DFT results

[rev-vdW-DF2] Mo(N(CH3)2)3 adsorbed on Si-terminated tetragonal MoSi2(112) precovered with 1.2 N(CH3)2 per nm², 1.65 nm² cell: shortest bond from adsorbate Mo to surface Si = 2.44 Å, shortest bond from adsorbate Mo to surface Mo = 3.19 Å, shortest bond from adsorbate N to surface Si = 1.82 Å, longest Mo-N bond length within the adsorbate = 2.50 Å, longest C-N bond length within the adsorbate = 1.47 Å
[rev-vdW-DF2//r2SCAN+rVV10] H-saturated Si(100)-2×1 (two H per dimer, one on each Si), reaction Si-H* + BMe3 → Si-BMe2* + CH4 (ligand exchange on a hydrogen-ended surface), 1.18 nm² supercell (remark: not checked against measurements): adsorption energy before reaction (negative if bound) = -0.31 eV, reaction energy (from the separated reactants to the separated products) = -0.25 eV, reaction energy (from the separated reactants to the adsorbed products, before desorption) = -0.38 eV, desorption energy of the gaseous product = 0.13 eV
[TASK] V_O with NH added, near the amorphous HfO2/amorphous In2O3 interface, z = 2.0 Å into amorphous HfO2, with z = 0 at interface 1 (remark: one site in one model; shallow levels aren't counted; the passivant doesn't stay bonded at the defect; the defect moves or rebonds away from this site; a nearby site is lower; a lower state of another sort isn't counted; includes a wider rearrangement of the stack; a more oxidized form may be more stable): stable charge with the Fermi level at the VBM of amorphous In2O3 = 6 e
[ωB97M-V/C-PCM//B3LYP-D4] oxidation of the Si–Si bond in the silicon cluster model SiH(SiH3)2-SiH3 by HO2⁻ in aqueous solution, reactants plus 2 explicit H2O, etchant conc. 1 M, multistep oxidative route (remark: this method missed its lab check; the change with temperature is unreliable): log10 of the Eyring rate per bond in s⁻¹ (80 °C, 1 mol/L of etchant) = 4.9
[r2SCAN+rVV10] H-passivated InN(0001), reaction AlCH3(g) → AlCH3* (adsorption of a growth species), fractional H surface coverage 0.75, slab supercell with 1.30 nm² surface area per side (remark: not checked against measurements): adsorption energy (negative if bound) = -3.19 eV
[r2SCAN ΔSCF on r2SCAN+rVV10 geometries] pristine AlN (10-10) facet, C atom (bonded to O and 2 C) of intact adsorbed hexafluoroacetylacetone (enol), adsorbate coverage of 1.08 per nm² (remark: not checked against measurements; at best metastable, as a reacted form is lower): initial-state part of the C 1s shift (relative to C bonded to O and 2 C in gaseous Hhfac, 1.23, 1.43 and 1.54 Å from its heavy neighbours) = -1.27 eV
[HSE06-D3(BJ)//r2SCAN+rVV10] monoclinic HfO2(-111) bearing 2.3 terminal OH and 2.3 bridging OH per nm² (hydroxylated), reaction O-H* + AlBr3 → O-AlBr2* + HBr (first ligand exchange), 1.31 nm² supercell (remark: not checked against measurements; other bonds change too): reaction energy (from the separated reactants to the separated products) = -2.26 eV
[r2SCAN] Hf-doped InP (F-43m, 6.1×10²⁰ cm⁻³, 3.12% of In sites substituted), neutral dopants in a periodic supercell, lattice constants fixed at the undoped r2SCAN+rVV10 values, without SOC (remark: not checked against measurements; one dopant per cell can't show mixed charge states; dopant states pin the Fermi level, so the carrier count is an estimate): number of free electrons per dopant = 0.12
[PBEsol ΔSCF on r2SCAN+rVV10 geometries] hydroxylated wurtzite ZnO(0001), with 5.6 bridging OH per nm², In atom (in CH3In; bonded to C, and to 3 O of the surface) of the adsorbed product of the step O-H* + O-InMe2* → (O)2InMe* + CH4 (earlier: InMe3 binds at O-H and loses Me as CH4), coverage 0.92 per nm² (remark: not checked against measurements; the slab has an unscreened polarization field; the product may have lower forms): core-level In 3d5/2 binding-energy shift (relative to In bonded to 3 C in gaseous InMe3) = -2.86 eV
[HSE06] hexagonal La2O3 in P-3m1, Zn on La's site, charge +1, spin 1, about Cs symmetry, nucleus: O with 1 Zn at 2.00 Å and 3 La at 2.45 to 2.63 Å, 3.1 Å from the atom with the most spin (remark: a lower, rearranged state exists): net p spin on the atom (in its PAW sphere) = 0.064 electrons
[r2SCAN+rVV10] hydroxylated monoclinic ZrO2(001), with 7.5 bridging OH per nm², gain peak (mostly the symmetric C-H stretch of CH3 bonded to Si) in the infrared difference spectrum (after less before, reacting groups only, field normal to the surface, 20 cm-1 line width) of the step O-H* + SiMe3(NMe2) → O-SiMe3* + HNMe2, 1.1 nm² cell (remark: not checked against measurements; the product may have lower forms): infrared intensity gained (per cell, as that of one line of the same height) = 1.3 km/mol
[r2SCAN] amorphous indium zinc oxide with an atomic In:Zn ratio of 1:5, In atom (bonded to 5 O; 3.52 Å from the defect) at an O vacancy holding two H (charge 0; as two H on metals; the missing O was bonded to 4 Zn; nearest metals Zn at 1.7 Å, Zn at 2.0 Å, Zn at 2.1 Å, Zn at 2.6 Å and In at 3.1 Å) (remark: not checked against measurements; a learned potential made the glass; with the core hole its sign may differ): initial-state In 1s binding-energy shift (relative to its element's mean in the defect-free film) = 0.04 eV, initial-state In 1s binding-energy shift (relative to the same atom without the defect) = 0.05 eV